Q: What does TASK give for an interstitial H atom near the interface of SiO2 with GaN(1-100) (0.1 Å from interface 1 in a-SiO2, bonded to 1 O for q = +1 and to 1 Si for q = -1) (remark: one site in one model; a metastable level in HSE06; the H stays a proton, with its electrons on the stack's own atoms; its depth differs with its charge; the same calculation in HSE06 missed its lab check)?
A: The +1/0 trap level above the GaN valence band edge is 2.99 eV.

Task: estimate the HSE result for F on N's site with added H near the interface of Al2O3 on GaN(0001) (distance from interface 1 0.4 Å, within GaN, (0001) Ga-face in contact with Al2O3) (remark: one site in one model; this method missed its lab check).
Answer: +3/+1 trap level above the GaN valence band edge 1.63 eV

Q: What does TASK give for a •N≡Si2Ga dangling bond with an added F, near the interface of Si3N4 on polar-face GaN (Ga-face (0001) GaN/a-Si3N4 interface 1, 1.1 Å into the Si3N4) (remark: one site in one model; one charge is only metastable; the glass itself may hold the carrier; a lower structure may be missing; a nearby site is lower; a lower state of another sort isn't counted; the defect moves or rebonds away from this site; the carrier is trapped on other atoms nearby; the same calculation in HSE06 missed its lab check)?
A: The +1/0 trap level above the GaN valence band edge is -0.26 eV.